{"compound": "clean (110) surface of tungsten", "system": "reaction [CH3S]* + HfCl4 → Cl* + [CH3S]HfCl3 at a full inhibitor layer of methanethiol (bound by MeSH → CH3S* + ½ H2; 8.1 per nm²), less one molecule per cell,, 1.48 nm² surface unit cell", "method": "r2SCAN+rVV10", "remark": "the reference layer relaxed to a lower form", "Bader partial charge on the reacting W atom in the transition-state structure [e]": 0.35, "Bader partial charge on the reacting S atom in the transition-state structure [e]": -0.52, "Bader partial charge on the reacting Hf atom in the transition-state structure [e]": 2.39, "Bader partial charge on the reacting Cl atom in the transition-state structure [e]": -0.66}